CoMn₅ (Pmmm) by SevenNet-l3i5 (machine-learned potential) → formation energy per atom 0.09 eV atom⁻¹
NbHf₃S₈ (R3̄m) by LDA (remark: doubtful: it includes the strain energy of another functional's geometry) → formation energy per atom -1.53 eV atom⁻¹
Al₂In₃N₂As₃ (R3m) by r²SCAN → formation energy per atom -0.30 eV atom⁻¹
AgRbSiBr₆ (P312) by SevenNet-0+D3(BJ) (machine-learned potential) → formation energy per atom -1.00 eV atom⁻¹
Al4B2As5Sb (P3m1) by PBEsol → formation energy per atom -0.01 eV atom⁻¹
CsCl-type lanthanum antimonide (Pm3̄m) by PBEsol → formation energy per atom -1.03 eV atom⁻¹ [experiment: LaSb (NaCl type, Fm-3m): formation enthalpy = -70.8 kcal/mol]
Cu₂LuYTe₄ (P2/m) by MACE-MPA-0+D3(BJ) (machine-learned potential) → formation energy per atom -0.85 eV atom⁻¹
ordered Ba₀.₅Sr₀.₅LaNO (R3m), R3m-ordered, unlike-pair fraction 10% by SevenNet-l3i5 (machine-learned potential) → formation energy per atom -1.91 eV atom⁻¹
ordered Hf₂.₅Zr₀.₅N (C2) by PBEsol → formation energy per atom -1.06 eV atom⁻¹
Mg₂Hf₂C (R3̄m) by r²SCAN → formation energy per atom -0.41 eV atom⁻¹
CdCu₂SiSe₄ (Pmn2₁) by r²SCAN+D4 (remark: doubtful: it includes the strain energy of another functional's geometry) → formation energy per atom -0.46 eV atom⁻¹
TaS2 (Pa-3) by r²SCAN+D3(BJ) → formation energy per atom -0.86 eV atom⁻¹ [experiment: TaS2 (phase not stated): formation enthalpy = -84.6 kcal/mol (298 K)]
In₅Pt₂Hf₄ (P2/m) by PBEsol → formation energy per atom -0.52 eV atom⁻¹
Au₅Mn (Cmmm) by r²SCAN → formation energy per atom -0.15 eV atom⁻¹
LaNi4Ag (F-43m) by LDA → formation energy per atom -0.20 eV atom⁻¹
C6H6B2F2O4 (P-1) by rVV10 → formation energy per atom -0.97 eV atom⁻¹
NiPd3Te6 (R3m) by r²SCAN (remark: doubtful: it includes the strain energy of another functional's geometry) → formation energy per atom -0.28 eV atom⁻¹
Sn₃W₂S₆Se₄ (P3m1) by r²SCAN+rVV10 → formation energy per atom -0.43 eV atom⁻¹
Al₂V₃HfC₂ (P3m1) by PET-OMAD-S (machine-learned potential) → formation energy per atom -0.56 eV atom⁻¹
W₃ReS₄Se₄ (Imm2) by r²SCAN+D3(BJ) → formation energy per atom -0.69 eV atom⁻¹
ZnRuLa (P6̄2m) by optB86b-vdW (remark: doubtful: it includes the strain energy of another functional's geometry) → formation energy per atom -0.25 eV atom⁻¹
C₁₂Cl₈N₄Se₂ (C2/m) by HSE06+D3(BJ) → formation energy per atom 0.31 eV atom⁻¹
CaAgTeCl (R-3m) by rMS-RPBEl (remark: doubtful: it includes the strain energy of another functional's geometry) → formation energy per atom -1.28 eV atom⁻¹
V₂WC (Cmcm) by PBEsol → formation energy per atom -0.28 eV atom⁻¹